formula; symmetry; case; method; remark; result
non-crystalline In–Ga–Zn oxide with [In]:[Ga]:[Zn] = 3:1:2; -; "Zn atom (neighbours O at 1.89, 1.98 and 2.01 Å; H at 1.72 Å; nearest metal Ga at 3.12 Å; 1.72 Å from the defect) at an O vacancy holding two H (charge 0; as two H on metals; the missing O was bonded to 1 In, 1 Ga and 2 Zn; nearest metals Zn at 1.9 Å, Ga at 1.9 Å, Zn at 2.2 Å, In at 2.8 Å and Ga at 3.4 Å)"; HSE06 on r2SCAN geometries; "such values missed their lab check; a learned potential made the glass; the sign means little, as η is near 1"; "⁶⁷Zn quadrupole coupling constant (C_Q) -17.0 MHz; electric field gradient asymmetry parameter 0.99"
an isolated pair of neutral Mo and Cd atoms; -; lowest electronic state found, relative to the separate atoms; scalar-relativistic LDA; not checked against measurements; "two-body interaction energy at 2.4 Å separation -0.128 eV; two-body interaction energy at 2.6 Å separation -0.559 eV; two-body interaction energy at 2.8 Å separation -0.665 eV"
Mo(HF)(NH)F₃* → Mo(NH)F₃* + HF* on the Mo/N-terminated β-Mo₂N(001) surface; -; -; harmonic transition-state theory on rev-vdW-DF2; this method missed its lab check on barriers; "lg(k_fwd/s⁻¹) at 200 °C 11.5; lg(k_fwd/s⁻¹) at 300 °C 11.7; lg(k_fwd/s⁻¹) at 400 °C 11.8; log10 of the reverse rate coefficient in s⁻¹ per surface site at 300 °C, for unit coverages of the reacting species 10.3"
the aqueous reaction NH2OH + Si(NH2)3(N(SiH3)2) → Si(NH2)3(ONH2) + SiH3(NHSiH3); -; undissociated molecules at 1 mol/L in pure water, no explicit solvent; ωB97M-V/SMD//B3LYP-D4; checked against only a few measurements; "reaction free energy at 25 °C -27.6 kJ/mol; electronic reaction energy -12.0 kJ/mol"
reaction 3 Ir(CH2CHCH2)(CO)3(g) + 5 SiH3N(CH3)2(g) → Ir3Si5(s) + 3 CH3CHCH2(g) + 5 CH3NCH2(g) + 9 CO(g) + 17/2 H2(g); -; -; r2SCAN+rVV10//rev-vdW-DF2; this method missed its lab check, putting depositions too far uphill; "electronic energy change of the reaction, ΔE 6.48 eV; reaction free energy ΔG(T = 200 °C, pi = 1 bar for each gas) -5.82 eV; reaction free energy ΔG(T = 300 °C, pi = 1 bar for each gas) -8.08 eV; reaction free energy ΔG(T = 400 °C, pi = 1 bar for each gas) -10.34 eV"
amorphous SiO₂ bearing 4.1 OH groups per square nanometer; -; "C atom (in a molecule with no bond to the surface; bonded to 3 H and C) of intact adsorbed BuNH2, 0.69 nm⁻² coverage"; PBEsol ΔSCF on r2SCAN+rVV10 geometries; "not checked against measurements; one small patch, and a learned potential made the glass; the surface is metastable, as it has a lower form"; core-level C 1s binding-energy shift (relative to C bonded to 3 H and C in gaseous BuNH2) -1.14 eV
an interstitial O2 molecule in amorphous Ga-Zn oxide (Ga:Zn = 1:1); -; at a site beside a void where it rests at charge 0 as a triplet O2 molecule, with O bonded to no metal, and O bonded to Zn at 2.39 Å; HISS; "a learned potential made the glass; not checked against measurements, and a related check on crystals missed; one site in one model"; effective U parameter (correlation energy) 0.72 eV
the gas-phase dissociative electron attachment e⁻ + PS2 → PS + S⁻; -; -; ωB97M-V//ωB97X-D3(BJ); not checked against measurements; thermochemical threshold at 0 K 1.01 eV
Mo(110) (clean surface); -; "reaction [C5H14NSi]* + GaMe3 → Me* + [C5H14NSi]GaMe2* (GaMe3 = trimethylgallium) at a full inhibitor layer of (dimethylamino)trimethylsilane (bound by SiMe3(NMe2) → SiC5H14N* + ½ H2; 2.0 per nm²), in-plane cell area 1.54 nm², pressure of the gas 10 Pa"; transition-state theory on r2SCAN+rVV10; "not checked against measurements; from a constrained structure, not a true saddle; with estimated vibrations"; "log10 of the frequency factor for reaction of the adsorbed molecule in s⁻¹ at 250 °C 10.9; log10 of the forward rate constant from the adsorbed state (s⁻¹) at 250 °C 4.0"
orthorhombic NaIrO₃ (sodium iridium oxide); #63; crystal structure from r2SCAN, cell edges a, c, b in order of increasing length; HSE06 + Boltzmann transport with a constant mean free path; "the same calculation in r2SCAN missed its lab check; so anisotropic that a polycrystal's value can lie far from the mean; numerically unsure, as it hardly conducts in one direction"; "295 K ordinary Hall coeff. (low field, B along a, − for electrons, + for holes) -10.5 ×10⁻¹⁰ m³/C; ordinary RH (B ∥ b, B → 0, 295 K) -1.63 ×10⁻¹⁰ m³/C; initial slope dρ_H/dB of the ordinary Hall resistivity at 295 K for B ∥ c (negative if electron-like) 0.720 ×10⁻¹⁰ m³/C; direction-averaged initial slope dρ_H/dB of the ordinary Hall resistivity at 295 K (negative if electron-like) -3.80 ×10⁻¹⁰ m³/C"
3C-SiC; -; selenium on the carbon site, most stable geometry for each charge state; DD-r2SCAN; not checked against measurements; "relaxation volume for q = +2, EF at the VBM 13.3 Å³; relaxation volume for q = +2, EF at the CBM 12.7 Å³; formation energy shift per percent of tensile biaxial (001) strain, q = +2, at EF = EV -262 meV/%; dE_f/dε (uniaxial stress ∥ [110], tensile ε > 0, q = +2, EF = E_VBM) -139 meV/%"
gas-phase dissociation WCl5(NEtMe)⁻ → WCl4(NEtMe)⁻ + Cl; -; -; ωB97M-V//ωB97X-D3(BJ); "not checked against measurements; far from the other functionals"; D(0 K) 2.91 eV
peroxo defect of charge +2 arising from hole self-trapping in noncrystalline In-Ga oxide (In:Ga molar ratio 1:2); -; on atoms within a few Å of an O site at the top of the valence band, originally bonded to Ga at 1.81 Å, Ga at 1.86 Å; r2SCAN meta-GGA; "a learned potential made the glass; not checked against measurements, and a related check on crystals missed; one site in one model"; "(2+/0) transition level below the conduction band 1.68 eV; (2+/0) transition level above the valence band 0.06 eV"
polar orthorhombic (Pca21) Hf0.5Zr0.5O2 with Sc on 6.25% of the cation sites and W on 3.12% of the cation sites; -; stress-free, one quasi-random Zr15Hf14Sc2WO64 cell, single domain, axis 1 the long one and 3 along the polarization as counted from fluorite; HSE06 hybrid DFT; not checked against measurements; "piezoelectric tensor component e33 -1.48 C m⁻²; piezoelectric tensor component e31 -2.40 C m⁻²; piezoelectric tensor component e32 -1.72 C m⁻²; piezoelectric tensor component e15 -0.40 C m⁻²; piezoelectric tensor component e24 0.55 C m⁻²"
a-HfF₄; -; reaction Hf* + F* + CH4(g) → Hf(CH3)* + HF(g) at a top Hf atom (originally bonded to 6 F), 1.39 nm² surface cell; r2SCAN+rVV10; "not checked against measurements; one site of one small amorphous model"; reaction energy of the ligand's uptake 2.37 eV
transition state for Si(CH₃)₃(OCH₃) + SiH(OSiH₃)₃ → Si(CH₃)₃(Si(OSiH₃)₃) + CH₃OH in the gas phase; -; "singlet path; second reactant: a molecular model of a hydride; surface modeled: silica"; ωB97X-D3(BJ); -; "d(Si–O) of the breaking bond 1.91 angstrom; MBO of the breaking Si–O bond 0.58; d(H–Si) of the breaking bond 2.16 angstrom; MBO of the breaking H–Si bond 0.18; d(Si–Si) of the forming bond 2.76 angstrom; MBO(Si–Si) for the bond being formed 0.59"
orthorhombic La₃Sn₄ intermetallic; #63; relaxed using the r2SCAN functional, a the shortest axis and c the longest; HSE06 hybrid DFT; -; "resistivity–mean free path product for transport along a, constant-λ approximation 33.5 ×10⁻¹⁶ Ω m²; ρ₀λ product along b (constant mean free path approximation) 54.9 ×10⁻¹⁶ Ω m²; ρλ along the c axis at constant λ 31.8 ×10⁻¹⁶ Ω m²; ρ×λ figure of merit (constant mean free path, from the isotropic average of the conductivity tensor) 37.8 ×10⁻¹⁶ Ω m²"
CH3C(CH2)CH2 adsorbed on Si-terminated tetragonal MoSi2(112); -; -; rev-vdW-DF2; -; "net Bader charge of the adsorbate -1.62 e; adsorption-induced work function shift Δφ for a surface area of 1.24 nm² per adsorbate -0.35 eV; largest harmonic frequency of the adsorbed species 3000 cm^-1"
vapor-phase conversion of TiBr₄ to Ti(N(CH₃)₂)Br₃ by ligand exchange with SiH₃N(CH₃)₂ (byproduct SiH₃Br); -; -; ωB97X-D3(BJ); -; "entropy of reaction at 298 K and 1 bar 7.5 J/(mol K); ΔZPE of reaction -1.1 kJ/mol"
Ir(111) slab with a p(2×2) array of O adatoms in threefold fcc positions (¼ monolayer); -; O atom (bonded to N) of intact adsorbed NO, 0.98 nm⁻² coverage; PBEsol ΔSCF on r2SCAN+rVV10 geometries; not checked against measurements; O 1s chemical shift from oxygen bonded to 2 H in the free H₂O molecule, vacuum-referenced by adding the adsorbate-free surface's work function -1.31 eV
non-crystalline In–Ga–Zn oxide with [In]:[Ga]:[Zn] = 4:1:1; -; "In atom (bonded to 5 O; 2.47 Å from the defect) at an O vacancy holding two H (charge +2; as one H on metal and a hydroxyl; the missing O was bonded to 3 In and 1 Zn; nearest metals Zn at 1.9 Å, In at 2.1 Å, In at 2.2 Å, In at 2.4 Å and In at 3.6 Å)"; HSE06 on r2SCAN geometries; "such values missed their lab check, which had only other elements; a learned potential made the glass; the sign means little, as η is near 1"; ¹¹⁵In quadrupolar coupling constant C_Q -256 MHz
amorphous indium-gallium oxide (2:1 In:Ga); -; Ga atom (bonded to 4 O at 1.81 to 1.89 Å), no defects, quench #2; r2SCAN meta-GGA; "such values missed their lab check; a learned potential made the glass"; "nuclear quadrupole coupling constant C_Q of ⁷¹Ga -16.2 MHz; electric field gradient asymmetry parameter 0.87"
bixbyite In₂O₃; -; nickel on the indium site, -1 charge state, total spin 1, In site with 6 bonds to O averaging 2.18 Å, approximate point group S₆; HSE06 hybrid DFT; -; "total net spin on indium atoms 0.01 electrons; total net spin on nickel atoms 1.76 electrons; total net spin on oxygen atoms 0.23 electrons"
zinc-blende AlAs; F-43m; Rh on Al's site; DD-RSH-CAM; less sure for a partly filled d or f shell; "(+/0) donor level above the valence band 0.60 eV; (+/0) donor level below the conduction band 1.64 eV; (0/−) acceptor level above the valence band 1.12 eV; (0/−) acceptor level below the conduction band 1.11 eV"